Simulation summary

With HSE06 on r²SCAN geometries, we obtain for a Zn atom (bonded to 4 O; 3.84 Å from the defect) at an O vacancy (charge 0; the missing O was bonded to 1 In and 2 Ga; nearest metals In at 1.6 Å, Ga at 1.6 Å, Ga at 2.5 Å, Ga at 3.3 Å and Ga at 3.6 Å) in amorphous InGaZnO4 with a low mass density of 4.75 g cm⁻³ (remark: such values missed their lab check; a learned potential made the glass; includes a lasting rearrangement of the glass) a C_Q(⁶⁷Zn) of 32.3 MHz.